Relaxed structures from a DFT study of the reaction N-GaMe2* + N2H4 → N-GaMe(NHNH2)* + CH4 (co-reactant's ligand exchange; following N-H* + GaMe3 → N-GaMe2* + CH4; the grafted Ga is bonded to one N and one NH2 of the surface) on GaN(10-10), with one NH2 on each top Ga and one H on each top N

They can include metastable forms, forms that only their symmetry keeps from distorting, and reference structures, such as a clean host or a free molecule. Many lattices were held, and may come from another functional. Learned potentials proposed many of the starting structures, and made any amorphous part.

A slab (2 C, 49 Ga, 45 H and 62 N atoms), relaxed in r2SCAN+rVV10 with the first 72 atoms held:
158
Lattice="10.8451 0 0 -4.9375 9.0948 0 0 0 30" pbc="T T F"
H 2.153 0.94 6
H 4.947 2.454 6.001
H 7.739 3.969 6
H -0.313 5.485 6.001
H 2.476 7.003 6
H 5.271 8.517 6.001
H 4.32 0.944 6.148
H 7.113 2.458 6.148
H -0.94 3.975 6.149
H 1.854 5.49 6.149
H 4.644 7.007 6.148
H -3.407 8.523 6.148
N 1.445 0.383 6.471
N 4.237 1.899 6.471
N 7.03 3.414 6.471
N -1.023 4.93 6.472
N 1.769 6.446 6.472
N 4.561 7.962 6.471
H 8.385 1.216 7.479
H 0.332 2.733 7.479
H 3.125 4.248 7.479
H 5.918 5.764 7.479
H -2.135 7.279 7.479
H 0.656 8.796 7.479
Ga 1.394 0.711 8.309
Ga 4.186 2.227 8.309
Ga 6.979 3.743 8.309
Ga -1.074 5.258 8.309
Ga 1.718 6.775 8.31
Ga 4.51 8.29 8.309
N 8.537 0.934 8.448
N 0.484 2.45 8.448
N 3.276 3.966 8.448
N 6.068 5.481 8.448
N -1.985 6.997 8.448
N 0.807 8.513 8.448
Ga 6.809 0.778 9.312
N 3.084 0.95 9.274
Ga -1.244 2.294 9.312
N 5.876 2.466 9.274
Ga 1.548 3.81 9.312
N 8.668 3.982 9.274
Ga 4.341 5.326 9.312
N 0.615 5.498 9.275
Ga -3.712 6.841 9.312
N 3.407 7.013 9.274
Ga -0.92 8.357 9.312
N 6.199 8.529 9.274
N 7.122 0.198 11.127
Ga 2.79 1.514 11.105
N -0.93 1.714 11.127
Ga 5.582 3.03 11.106
N 1.862 3.23 11.127
Ga 8.374 4.546 11.106
N 4.654 4.745 11.127
Ga 0.321 6.062 11.106
N -3.399 6.261 11.127
Ga 3.113 7.577 11.106
N -0.607 7.777 11.128
Ga 5.905 9.093 11.105
Ga 5.421 0.001 12.048
N 1.697 0.198 12.031
Ga 8.213 1.517 12.047
N 4.489 1.714 12.031
Ga 0.16 3.033 12.048
N 7.282 3.229 12.032
Ga 2.952 4.549 12.048
N -0.771 4.745 12.031
Ga 5.745 6.064 12.048
N 2.021 6.261 12.031
Ga -2.309 7.58 12.048
N 4.813 7.777 12.031
Ga 1.402 0.759 13.871
N 8.517 0.954 13.881
Ga 4.186 2.273 13.873
N 0.466 2.469 13.878
Ga 6.972 3.784 13.871
N 3.255 3.985 13.881
Ga -1.074 5.305 13.864
N 6.049 5.501 13.878
Ga 1.717 6.823 13.863
N -2.003 7.02 13.881
Ga 4.511 8.335 13.864
N 0.787 8.534 13.88
Ga 6.812 0.761 14.803
N 3.097 0.962 14.811
Ga -1.234 2.273 14.799
N 5.88 2.472 14.811
Ga 1.556 3.779 14.806
N 8.678 3.984 14.782
Ga 4.353 5.298 14.803
N 0.629 5.499 14.785
Ga 7.14 6.819 14.803
N 3.419 7.014 14.784
Ga -0.914 8.343 14.807
N -4.632 8.534 14.784
Ga 10.836 0.014 16.603
N 7.11 0.204 16.632
N -0.92 1.72 16.634
N 1.855 3.216 16.645
Ga 8.363 4.566 16.596
N 4.657 4.733 16.638
Ga 0.308 6.092 16.596
N 7.435 6.256 16.633
Ga 3.101 7.606 16.599
N -0.611 7.788 16.637
Ga 2.83 1.53 16.659
Ga 5.55 3.005 16.661
N 1.71 0.166 17.484
N 7.312 3.195 17.481
Ga 2.964 4.529 17.541
N -0.766 4.742 17.469
N 2.036 6.236 17.474
N 4.82 7.756 17.469
Ga 8.244 1.463 17.582
N 4.493 1.71 17.641
Ga 0.156 3.03 17.593
Ga 5.754 6.048 17.596
Ga -2.289 7.531 17.599
Ga 0.483 9.087 17.608
H 7.151 3.489 18.444
H -0.969 5.137 18.399
H 1.875 6.605 18.417
H 4.63 8.143 18.405
H 1.553 0.451 18.45
N 8.624 0.784 19.305
N -1.984 6.839 19.329
N 0.894 8.345 19.324
N 3.149 3.912 19.359
N 5.995 5.758 19.435
N 0.414 2.835 19.459
H 0.218 7.613 19.543
Ga 4.189 2.201 19.566
H 2.183 3.666 19.647
H 6.355 4.856 19.726
H -2.889 6.501 19.674
H 7.774 0.464 19.76
H 9.06 1.471 19.912
H 0.5 1.904 19.851
H 5.105 5.867 19.924
H -0.302 3.317 19.996
H 3.478 4.663 19.969
H -1.704 7.557 19.991
H 0.792 9.022 20.077
H 2.206 0.443 20.196
H 6.779 2.67 20.155
H 2.953 7.437 20.283
C 3.008 1.022 20.663
C 5.816 2.57 20.661
N 3.476 6.813 20.904
H 5.359 7.43 21.089
H 3.625 0.307 21.218
H 5.645 3.478 21.249
H 2.54 1.675 21.408
H 5.939 1.758 21.389
H 2.81 6.485 21.598
N 4.501 7.528 21.628
H 4.279 8.52 21.64

A slab (2 C, 49 Ga, 45 H and 62 N atoms), relaxed in r2SCAN+rVV10 with the first 72 atoms held:
158
Lattice="10.8451 0 0 -4.9375 9.0948 0 0 0 30" pbc="T T F"
H 2.153 0.94 6
H 4.947 2.454 6.001
H 7.739 3.969 6
H -0.313 5.485 6.001
H 2.476 7.003 6
H 5.271 8.517 6.001
H 4.32 0.944 6.148
H 7.113 2.458 6.148
H -0.94 3.975 6.149
H 1.854 5.49 6.149
H 4.644 7.007 6.148
H -3.407 8.523 6.148
N 1.445 0.383 6.471
N 4.237 1.899 6.471
N 7.03 3.414 6.471
N -1.023 4.93 6.472
N 1.769 6.446 6.472
N 4.561 7.962 6.471
H 8.385 1.216 7.479
H 0.332 2.733 7.479
H 3.125 4.248 7.479
H 5.918 5.764 7.479
H -2.135 7.279 7.479
H 0.656 8.796 7.479
Ga 1.394 0.711 8.309
Ga 4.186 2.227 8.309
Ga 6.979 3.743 8.309
Ga -1.074 5.258 8.309
Ga 1.718 6.775 8.31
Ga 4.51 8.29 8.309
N 8.537 0.934 8.448
N 0.484 2.45 8.448
N 3.276 3.966 8.448
N 6.068 5.481 8.448
N -1.985 6.997 8.448
N 0.807 8.513 8.448
Ga 6.809 0.778 9.312
N 3.084 0.95 9.274
Ga -1.244 2.294 9.312
N 5.876 2.466 9.274
Ga 1.548 3.81 9.312
N 8.668 3.982 9.274
Ga 4.341 5.326 9.312
N 0.615 5.498 9.275
Ga -3.712 6.841 9.312
N 3.407 7.013 9.274
Ga -0.92 8.357 9.312
N 6.199 8.529 9.274
N 7.122 0.198 11.127
Ga 2.79 1.514 11.105
N -0.93 1.714 11.127
Ga 5.582 3.03 11.106
N 1.862 3.23 11.127
Ga 8.374 4.546 11.106
N 4.654 4.745 11.127
Ga 0.321 6.062 11.106
N -3.399 6.261 11.127
Ga 3.113 7.577 11.106
N -0.607 7.777 11.128
Ga 5.905 9.093 11.105
Ga 5.421 0.001 12.048
N 1.697 0.198 12.031
Ga 8.213 1.517 12.047
N 4.489 1.714 12.031
Ga 0.16 3.033 12.048
N 7.282 3.229 12.032
Ga 2.952 4.549 12.048
N -0.771 4.745 12.031
Ga 5.745 6.064 12.048
N 2.021 6.261 12.031
Ga -2.309 7.58 12.048
N 4.813 7.777 12.031
Ga 1.391 0.752 13.865
N 8.515 0.955 13.883
Ga 4.191 2.278 13.869
N 0.462 2.464 13.877
Ga 6.98 3.777 13.883
N 3.254 3.987 13.878
Ga -1.082 5.299 13.866
N 6.054 5.498 13.877
Ga 1.72 6.826 13.864
N -2.002 7.02 13.878
Ga 4.51 8.337 13.864
N 0.792 8.538 13.881
Ga 6.812 0.773 14.814
N 3.097 0.952 14.794
Ga 9.601 2.279 14.809
N 5.863 2.47 14.815
Ga 1.55 3.784 14.783
N -2.161 3.992 14.791
Ga 4.361 5.298 14.794
N 0.628 5.502 14.783
Ga -3.697 6.81 14.809
N 3.424 7.014 14.79
Ga -0.907 8.333 14.795
N 6.213 8.527 14.791
Ga 10.826 0.011 16.606
N 7.116 0.204 16.643
Ga 2.799 1.52 16.602
N -0.923 1.708 16.636
N 1.859 3.219 16.628
N 4.657 4.738 16.631
Ga 0.29 6.081 16.592
N 7.447 6.255 16.634
Ga 3.109 7.616 16.601
N -0.614 7.788 16.634
Ga 5.64 3.044 16.695
Ga 8.316 4.502 16.66
N 1.713 0.169 17.496
Ga 2.955 4.557 17.472
N -0.755 4.729 17.486
N 2.027 6.244 17.469
N 4.827 7.743 17.499
Ga 8.198 1.559 17.6
N 4.478 1.694 17.636
Ga 0.153 3.011 17.574
N 7.293 3.21 17.555
Ga 5.771 6.033 17.599
Ga -2.293 7.522 17.596
Ga 0.509 9.052 17.596
H -0.948 5.101 18.424
H 1.847 6.613 18.409
H 4.655 8.141 18.429
H 1.525 0.476 18.452
N 8.609 0.812 19.331
N 3.172 3.959 19.34
H 6.631 4.592 19.257
N 0.901 8.314 19.321
Ga 3.873 2.136 19.351
N 0.522 2.552 19.396
N 6.2 5.512 19.357
N -1.943 6.921 19.358
H 7.829 0.205 19.584
H 0.017 1.697 19.631
H 0.162 7.66 19.586
H 2.237 3.793 19.728
H -2.785 6.425 19.672
H 3.629 4.679 19.913
H 8.6 1.557 20.025
H 0.102 3.252 20.007
H 5.413 5.43 19.993
H -1.817 7.684 20.018
H 6.328 2.566 20.091
H 0.947 9 20.07
H 3.135 7.158 20.199
H 5.68 7.221 20.66
H 2.432 0.675 20.791
H 4.679 8.512 20.761
N 3.766 6.714 20.872
C 3.396 1.16 20.964
C 6.31 2.785 21.167
N 4.88 7.596 21.168
H 4.126 0.407 21.26
H 5.445 3.392 21.438
H 7.211 3.361 21.383
H 6.305 1.86 21.744
H 3.227 6.64 21.73
H 3.265 1.881 21.774

A slab (2 C, 49 Ga, 45 H and 62 N atoms), relaxed in r2SCAN+rVV10 with the first 72 atoms held:
158
Lattice="10.8451 0 0 -4.9375 9.0948 0 0 0 30" pbc="T T F"
H 2.153 0.94 6
H 4.947 2.454 6.001
H 7.739 3.969 6
H -0.313 5.485 6.001
H 2.476 7.003 6
H 5.271 8.517 6.001
H 4.32 0.944 6.148
H 7.113 2.458 6.148
H -0.94 3.975 6.149
H 1.854 5.49 6.149
H 4.644 7.007 6.148
H -3.407 8.523 6.148
N 1.445 0.383 6.471
N 4.237 1.899 6.471
N 7.03 3.414 6.471
N -1.023 4.93 6.472
N 1.769 6.446 6.472
N 4.561 7.962 6.471
H 8.385 1.216 7.479
H 0.332 2.733 7.479
H 3.125 4.248 7.479
H 5.918 5.764 7.479
H -2.135 7.279 7.479
H 0.656 8.796 7.479
Ga 1.394 0.711 8.309
Ga 4.186 2.227 8.309
Ga 6.979 3.743 8.309
Ga -1.074 5.258 8.309
Ga 1.718 6.775 8.31
Ga 4.51 8.29 8.309
N 8.537 0.934 8.448
N 0.484 2.45 8.448
N 3.276 3.966 8.448
N 6.068 5.481 8.448
N -1.985 6.997 8.448
N 0.807 8.513 8.448
Ga 6.809 0.778 9.312
N 3.084 0.95 9.274
Ga -1.244 2.294 9.312
N 5.876 2.466 9.274
Ga 1.548 3.81 9.312
N 8.668 3.982 9.274
Ga 4.341 5.326 9.312
N 0.615 5.498 9.275
Ga -3.712 6.841 9.312
N 3.407 7.013 9.274
Ga -0.92 8.357 9.312
N 6.199 8.529 9.274
N 7.122 0.198 11.127
Ga 2.79 1.514 11.105
N -0.93 1.714 11.127
Ga 5.582 3.03 11.106
N 1.862 3.23 11.127
Ga 8.374 4.546 11.106
N 4.654 4.745 11.127
Ga 0.321 6.062 11.106
N -3.399 6.261 11.127
Ga 3.113 7.577 11.106
N -0.607 7.777 11.128
Ga 5.905 9.093 11.105
Ga 5.421 0.001 12.048
N 1.697 0.198 12.031
Ga 8.213 1.517 12.047
N 4.489 1.714 12.031
Ga 0.16 3.033 12.048
N 7.282 3.229 12.032
Ga 2.952 4.549 12.048
N -0.771 4.745 12.031
Ga 5.745 6.064 12.048
N 2.021 6.261 12.031
Ga -2.309 7.58 12.048
N 4.813 7.777 12.031
Ga 1.397 0.754 13.874
N 8.521 0.955 13.883
Ga 4.184 2.275 13.864
N 0.459 2.464 13.878
Ga 6.992 3.785 13.87
N 3.25 3.985 13.875
Ga -1.082 5.302 13.87
N 6.056 5.5 13.877
Ga 1.716 6.825 13.865
N -2.006 7.022 13.883
Ga 4.516 8.339 13.866
N 0.786 8.534 13.881
Ga 6.819 0.758 14.807
N 3.099 0.963 14.813
Ga 9.603 2.279 14.816
N 5.88 2.462 14.765
Ga 1.546 3.783 14.784
N -2.162 3.994 14.804
Ga 4.353 5.303 14.781
N 0.626 5.503 14.789
Ga 7.145 6.81 14.818
N 3.422 7.018 14.787
Ga -0.914 8.341 14.804
N -4.63 8.53 14.8
Ga 10.83 0.014 16.618
N 7.12 0.196 16.64
Ga 2.818 1.548 16.642
N 9.915 1.71 16.648
Ga 5.66 3.047 16.599
N 1.848 3.226 16.625
N 4.647 4.73 16.607
Ga 0.289 6.084 16.6
Ga 3.116 7.612 16.603
N -0.622 7.789 16.642
Ga 8.317 4.504 16.676
N 7.438 6.25 16.651
N 1.718 0.19 17.497
Ga 2.946 4.552 17.473
N -0.758 4.732 17.504
N 2.029 6.246 17.475
N 4.835 7.732 17.503
Ga 8.188 1.554 17.603
N 4.527 1.719 17.596
Ga 0.154 3.009 17.587
N 7.268 3.208 17.559
Ga 5.755 6.007 17.598
Ga -2.309 7.54 17.598
Ga 0.506 9.06 17.596
H -0.946 5.098 18.444
H 1.85 6.61 18.417
H 4.645 8.13 18.433
H 1.558 0.487 18.461
N 8.581 0.779 19.323
Ga 4.622 2.583 19.26
N 3.173 3.874 19.307
N 0.831 8.308 19.328
N 0.546 2.571 19.408
H 6.572 4.564 19.378
N 6.055 5.44 19.372
N -2.017 6.977 19.381
H 2.287 3.367 19.533
H 0.098 7.626 19.532
H 7.765 0.233 19.6
H 0.137 1.671 19.656
H -2.847 6.462 19.692
H 8.679 1.509 20.025
H 0.086 3.229 20.034
H 3.32 4.63 19.984
H 5.264 5.403 20.005
H -1.924 7.756 20.029
H 0.807 8.969 20.099
H 2.984 7.209 20.236
H 8.489 3.748 20.281
H 5.543 7.162 20.721
H 6.548 1.907 20.789
H 4.583 8.479 20.776
C 5.537 2.285 20.943
N 3.604 6.721 20.887
H -1.28 4.801 21.226
N 4.743 7.566 21.205
C -2.077 4.059 21.291
H 5.59 3.233 21.482
H 4.969 1.574 21.55
H 3.068 6.64 21.747
H 7.902 4.52 21.768
H 9.096 3.198 21.875

A slab (2 C, 49 Ga, 45 H and 62 N atoms), relaxed in r2SCAN+rVV10 with the first 72 atoms held:
158
Lattice="10.8451 0 0 -4.9375 9.0948 0 0 0 30" pbc="T T F"
H 2.153 0.94 6
H 4.947 2.454 6.001
H 7.739 3.969 6
H -0.313 5.485 6.001
H 2.476 7.003 6
H 5.271 8.517 6.001
H 4.32 0.944 6.148
H 7.113 2.458 6.148
H -0.94 3.975 6.149
H 1.854 5.49 6.149
H 4.644 7.007 6.148
H -3.407 8.523 6.148
N 1.445 0.383 6.471
N 4.237 1.899 6.471
N 7.03 3.414 6.471
N -1.023 4.93 6.472
N 1.769 6.446 6.472
N 4.561 7.962 6.471
H 8.385 1.216 7.479
H 0.332 2.733 7.479
H 3.125 4.248 7.479
H 5.918 5.764 7.479
H -2.135 7.279 7.479
H 0.656 8.796 7.479
Ga 1.394 0.711 8.309
Ga 4.186 2.227 8.309
Ga 6.979 3.743 8.309
Ga -1.074 5.258 8.309
Ga 1.718 6.775 8.31
Ga 4.51 8.29 8.309
N 8.537 0.934 8.448
N 0.484 2.45 8.448
N 3.276 3.966 8.448
N 6.068 5.481 8.448
N -1.985 6.997 8.448
N 0.807 8.513 8.448
Ga 6.809 0.778 9.312
N 3.084 0.95 9.274
Ga -1.244 2.294 9.312
N 5.876 2.466 9.274
Ga 1.548 3.81 9.312
N 8.668 3.982 9.274
Ga 4.341 5.326 9.312
N 0.615 5.498 9.275
Ga -3.712 6.841 9.312
N 3.407 7.013 9.274
Ga -0.92 8.357 9.312
N 6.199 8.529 9.274
N 7.122 0.198 11.127
Ga 2.79 1.514 11.105
N -0.93 1.714 11.127
Ga 5.582 3.03 11.106
N 1.862 3.23 11.127
Ga 8.374 4.546 11.106
N 4.654 4.745 11.127
Ga 0.321 6.062 11.106
N -3.399 6.261 11.127
Ga 3.113 7.577 11.106
N -0.607 7.777 11.128
Ga 5.905 9.093 11.105
Ga 5.421 0.001 12.048
N 1.697 0.198 12.031
Ga 8.213 1.517 12.047
N 4.489 1.714 12.031
Ga 0.16 3.033 12.048
N 7.282 3.229 12.032
Ga 2.952 4.549 12.048
N -0.771 4.745 12.031
Ga 5.745 6.064 12.048
N 2.021 6.261 12.031
Ga -2.309 7.58 12.048
N 4.813 7.777 12.031
Ga 1.395 0.756 13.866
N 8.52 0.958 13.886
Ga 4.188 2.276 13.867
N 0.46 2.466 13.883
Ga 6.983 3.782 13.877
N 3.255 3.987 13.881
Ga -1.08 5.299 13.868
N 6.053 5.501 13.878
Ga 1.718 6.822 13.863
N -2.007 7.017 13.881
Ga 4.51 8.338 13.863
N 0.791 8.534 13.88
Ga 6.812 0.77 14.804
N 3.096 0.954 14.794
Ga 9.602 2.283 14.818
N 5.873 2.47 14.792
Ga 1.553 3.782 14.793
N -2.163 3.994 14.797
Ga 4.36 5.298 14.799
N 0.628 5.498 14.784
Ga 7.141 6.811 14.812
N 3.422 7.013 14.78
Ga -0.911 8.335 14.793
N -4.631 8.533 14.789
Ga -0.017 0.03 16.597
N 7.116 0.206 16.635
Ga 2.827 1.53 16.618
N 1.863 3.217 16.636
N 4.666 4.736 16.634
Ga 0.301 6.076 16.597
N 7.433 6.251 16.648
Ga 3.094 7.61 16.587
N -0.619 7.775 16.627
N -0.931 1.723 16.665
Ga 5.628 3.027 16.656
Ga 8.318 4.509 16.661
N 1.714 0.176 17.482
Ga 2.965 4.539 17.506
N -0.761 4.731 17.491
N 2.038 6.233 17.467
N 4.823 7.762 17.453
Ga 8.179 1.561 17.59
N 4.499 1.689 17.585
Ga 0.171 3.026 17.596
N 7.273 3.235 17.561
Ga 5.751 6.032 17.599
Ga -2.299 7.532 17.573
Ga 0.496 9.056 17.58
H 1.556 0.461 18.447
H -0.936 5.108 18.43
H 1.848 6.63 18.399
H 4.636 8.085 18.403
H 6.517 3.272 19.306
N 3.338 3.979 19.336
N -2.01 6.932 19.347
N 0.862 8.259 19.272
N 8.296 0.955 19.428
Ga 4.215 2.215 19.407
N 0.538 2.774 19.447
N 5.629 5.838 19.483
H 3.198 9.053 19.55
H -2.814 6.384 19.646
H 0.082 7.684 19.585
H 3.934 4.718 19.741
H 0.73 1.834 19.778
H 2.441 3.888 19.822
H 9.182 1.187 19.87
H 6.778 1.846 19.974
N 6.09 2.643 20.03
H -0.213 3.128 20.031
H 6.15 5.151 20.016
H 5.753 6.723 19.965
H -1.913 7.673 20.034
H 1.117 8.872 20.037
H 2.54 0.552 20.472
H -2.107 4.118 20.536
C 3.37 1.159 20.844
H 4.076 0.478 21.326
N 6.116 3.254 21.343
H -0.761 4.991 21.294
C -1.68 4.44 21.489
H 2.955 1.833 21.601
H 7.031 3.073 21.749
H 5.441 2.753 21.915
H -2.392 5.097 21.99
H -1.468 3.573 22.118

A slab (2 C, 49 Ga, 45 H and 62 N atoms), relaxed in r2SCAN+rVV10 with the first 72 atoms held:
158
Lattice="10.8451 0 0 -4.9375 9.0948 0 0 0 30" pbc="T T F"
H 2.153 0.94 6
H 4.947 2.454 6.001
H 7.739 3.969 6
H -0.313 5.485 6.001
H 2.476 7.003 6
H 5.271 8.517 6.001
H 4.32 0.944 6.148
H 7.113 2.458 6.148
H -0.94 3.975 6.149
H 1.854 5.49 6.149
H 4.644 7.007 6.148
H -3.407 8.523 6.148
N 1.445 0.383 6.471
N 4.237 1.899 6.471
N 7.03 3.414 6.471
N -1.023 4.93 6.472
N 1.769 6.446 6.472
N 4.561 7.962 6.471
H 8.385 1.216 7.479
H 0.332 2.733 7.479
H 3.125 4.248 7.479
H 5.918 5.764 7.479
H -2.135 7.279 7.479
H 0.656 8.796 7.479
Ga 1.394 0.711 8.309
Ga 4.186 2.227 8.309
Ga 6.979 3.743 8.309
Ga -1.074 5.258 8.309
Ga 1.718 6.775 8.31
Ga 4.51 8.29 8.309
N 8.537 0.934 8.448
N 0.484 2.45 8.448
N 3.276 3.966 8.448
N 6.068 5.481 8.448
N -1.985 6.997 8.448
N 0.807 8.513 8.448
Ga 6.809 0.778 9.312
N 3.084 0.95 9.274
Ga -1.244 2.294 9.312
N 5.876 2.466 9.274
Ga 1.548 3.81 9.312
N 8.668 3.982 9.274
Ga 4.341 5.326 9.312
N 0.615 5.498 9.275
Ga -3.712 6.841 9.312
N 3.407 7.013 9.274
Ga -0.92 8.357 9.312
N 6.199 8.529 9.274
N 7.122 0.198 11.127
Ga 2.79 1.514 11.105
N -0.93 1.714 11.127
Ga 5.582 3.03 11.106
N 1.862 3.23 11.127
Ga 8.374 4.546 11.106
N 4.654 4.745 11.127
Ga 0.321 6.062 11.106
N -3.399 6.261 11.127
Ga 3.113 7.577 11.106
N -0.607 7.777 11.128
Ga 5.905 9.093 11.105
Ga 5.421 0.001 12.048
N 1.697 0.198 12.031
Ga 8.213 1.517 12.047
N 4.489 1.714 12.031
Ga 0.16 3.033 12.048
N 7.282 3.229 12.032
Ga 2.952 4.549 12.048
N -0.771 4.745 12.031
Ga 5.745 6.064 12.048
N 2.021 6.261 12.031
Ga -2.309 7.58 12.048
N 4.813 7.777 12.031
Ga 1.397 0.758 13.867
N 8.52 0.958 13.885
Ga 4.186 2.276 13.868
N 0.461 2.467 13.882
Ga 6.982 3.783 13.876
N 3.254 3.987 13.881
Ga -1.08 5.3 13.869
N 6.053 5.502 13.877
Ga 1.717 6.822 13.863
N -2.007 7.019 13.881
Ga 4.512 8.339 13.864
N 0.788 8.534 13.879
Ga 6.811 0.77 14.802
N 3.095 0.957 14.8
Ga 9.603 2.285 14.816
N 5.872 2.471 14.789
Ga 1.553 3.782 14.797
N -2.164 3.996 14.795
Ga 4.36 5.299 14.799
N 0.628 5.499 14.783
Ga 7.141 6.813 14.812
N 3.422 7.014 14.777
Ga -0.914 8.337 14.797
N -4.63 8.534 14.788
Ga -0.011 0.034 16.595
N 7.113 0.206 16.633
Ga 2.829 1.533 16.628
N 1.862 3.218 16.64
N 4.666 4.737 16.634
Ga 0.302 6.079 16.597
N 7.43 6.253 16.648
Ga 3.092 7.61 16.584
N -0.621 7.777 16.631
N -0.927 1.726 16.663
Ga 5.625 3.028 16.652
Ga 8.317 4.511 16.658
N 4.822 7.77 17.444
N 1.716 0.175 17.491
Ga 2.968 4.54 17.511
N -0.764 4.737 17.485
N 2.038 6.233 17.467
Ga 8.184 1.557 17.585
N 4.501 1.697 17.597
Ga 0.168 3.034 17.598
N 7.275 3.23 17.55
Ga 5.746 6.039 17.597
Ga -2.299 7.529 17.579
Ga 0.493 9.062 17.581
H -0.944 5.115 18.423
H 1.849 6.629 18.399
H 4.633 8.088 18.395
H 1.553 0.464 18.455
H 6.549 3.244 19.219
N 3.332 3.978 19.344
N -2.029 6.889 19.348
N 0.868 8.26 19.269
N 8.312 0.952 19.422
Ga 4.232 2.227 19.428
N 0.513 2.807 19.457
N 5.605 5.862 19.48
H -2.869 6.386 19.631
H 0.097 7.677 19.59
H 3.208 9.052 19.55
H 0.677 1.871 19.813
H 2.43 3.877 19.819
H 3.91 4.727 19.755
H 9.203 1.181 19.854
H 6.789 1.852 19.964
N 6.121 2.666 19.998
H -0.23 3.2 20.028
H 6.09 5.162 20.033
H 5.729 6.747 19.96
H -1.897 7.614 20.048
H 1.126 8.871 20.034
H 2.549 0.564 20.481
C 3.391 1.155 20.855
H -1.584 4.841 21.052
H 4.092 0.456 21.319
N 6.239 3.353 21.266
H 2.993 1.82 21.628
H 7.205 3.26 21.577
H 5.67 2.845 21.938
C -1.324 4.457 22.04
H -1.461 3.374 22.084
H -0.278 4.686 22.246
H -1.955 4.937 22.788

A slab (2 C, 49 Ga, 45 H and 62 N atoms), relaxed in r2SCAN+rVV10 with the first 72 atoms held:
158
Lattice="10.8451 0 0 -4.9375 9.0948 0 0 0 30" pbc="T T F"
H 2.153 0.94 6
H 4.947 2.454 6.001
H 7.739 3.969 6
H -0.313 5.485 6.001
H 2.476 7.003 6
H 5.271 8.517 6.001
H 4.32 0.944 6.148
H 7.113 2.458 6.148
H -0.94 3.975 6.149
H 1.854 5.49 6.149
H 4.644 7.007 6.148
H -3.407 8.523 6.148
N 1.445 0.383 6.471
N 4.237 1.899 6.471
N 7.03 3.414 6.471
N -1.023 4.93 6.472
N 1.769 6.446 6.472
N 4.561 7.962 6.471
H 8.385 1.216 7.479
H 0.332 2.733 7.479
H 3.125 4.248 7.479
H 5.918 5.764 7.479
H -2.135 7.279 7.479
H 0.656 8.796 7.479
Ga 1.394 0.711 8.309
Ga 4.186 2.227 8.309
Ga 6.979 3.743 8.309
Ga -1.074 5.258 8.309
Ga 1.718 6.775 8.31
Ga 4.51 8.29 8.309
N 8.537 0.934 8.448
N 0.484 2.45 8.448
N 3.276 3.966 8.448
N 6.068 5.481 8.448
N -1.985 6.997 8.448
N 0.807 8.513 8.448
Ga 6.809 0.778 9.312
N 3.084 0.95 9.274
Ga -1.244 2.294 9.312
N 5.876 2.466 9.274
Ga 1.548 3.81 9.312
N 8.668 3.982 9.274
Ga 4.341 5.326 9.312
N 0.615 5.498 9.275
Ga -3.712 6.841 9.312
N 3.407 7.013 9.274
Ga -0.92 8.357 9.312
N 6.199 8.529 9.274
N 7.122 0.198 11.127
Ga 2.79 1.514 11.105
N -0.93 1.714 11.127
Ga 5.582 3.03 11.106
N 1.862 3.23 11.127
Ga 8.374 4.546 11.106
N 4.654 4.745 11.127
Ga 0.321 6.062 11.106
N -3.399 6.261 11.127
Ga 3.113 7.577 11.106
N -0.607 7.777 11.128
Ga 5.905 9.093 11.105
Ga 5.421 0.001 12.048
N 1.697 0.198 12.031
Ga 8.213 1.517 12.047
N 4.489 1.714 12.031
Ga 0.16 3.033 12.048
N 7.282 3.229 12.032
Ga 2.952 4.549 12.048
N -0.771 4.745 12.031
Ga 5.745 6.064 12.048
N 2.021 6.261 12.031
Ga -2.309 7.58 12.048
N 4.813 7.777 12.031
Ga 1.399 0.76 13.867
N 8.518 0.957 13.882
Ga 4.186 2.275 13.87
N 0.463 2.47 13.881
Ga 6.974 3.786 13.871
N 3.255 3.987 13.882
Ga -1.076 5.303 13.866
N 6.049 5.502 13.878
Ga 1.716 6.822 13.864
N -2.006 7.018 13.881
Ga 4.51 8.336 13.863
N 0.787 8.534 13.879
Ga 6.812 0.765 14.801
N 3.095 0.96 14.801
Ga -1.237 2.277 14.807
N 5.88 2.474 14.801
Ga 1.555 3.782 14.806
N 8.675 3.988 14.793
Ga 4.355 5.298 14.805
N 0.627 5.5 14.787
Ga 7.138 6.818 14.805
N 3.42 7.014 14.783
Ga -0.915 8.34 14.801
N -4.632 8.536 14.786
Ga -0.008 0.029 16.597
N 7.109 0.207 16.628
Ga 2.829 1.536 16.64
N -0.925 1.727 16.646
Ga 5.56 3.008 16.65
N 1.861 3.222 16.644
Ga 8.353 4.56 16.616
N 4.66 4.735 16.639
Ga 0.306 6.089 16.603
N 7.426 6.257 16.639
Ga 3.09 7.607 16.593
N -0.619 7.783 16.63
N 1.712 0.173 17.484
N 7.302 3.197 17.492
Ga 2.962 4.54 17.547
N -0.767 4.736 17.481
N 2.035 6.24 17.476
N 4.821 7.772 17.455
Ga 8.23 1.472 17.592
N 4.494 1.702 17.604
Ga 0.171 3.031 17.602
Ga 5.735 6.046 17.603
Ga -2.299 7.536 17.584
Ga 0.483 9.076 17.599
H 1.546 0.466 18.447
H -0.933 5.116 18.421
H 1.86 6.633 18.411
H 4.629 8.086 18.409
H 7.098 3.448 18.469
N -1.977 6.87 19.322
N 0.897 8.313 19.289
N 8.394 0.985 19.406
N 3.248 3.959 19.36
N 5.694 5.691 19.438
Ga 4.226 2.224 19.496
N 0.457 2.825 19.456
H 8.037 0.062 19.633
H -2.742 6.259 19.604
H 0.148 7.694 19.595
H 9.316 1.1 19.812
H 0.853 1.969 19.828
H 2.328 3.852 19.8
H 3.81 4.667 19.843
H 5.978 4.762 19.762
H -0.361 3.042 20.016
H -1.899 7.574 20.05
H 1.032 8.994 20.031
H 6.708 2.124 20.13
H 6.054 6.404 20.061
N 5.913 2.767 20.207
H 2.371 0.477 20.267
C 3.17 1.071 20.721
H 8.362 3.943 20.737
H 3.829 0.367 21.24
H -1.029 4.848 21.243
H 2.716 1.717 21.478
N 5.656 3.1 21.601
C -1.936 4.353 21.59
H 6.409 3.699 21.929
H -2.558 5.089 22.102
H 5.69 2.26 22.177
H -1.685 3.546 22.279
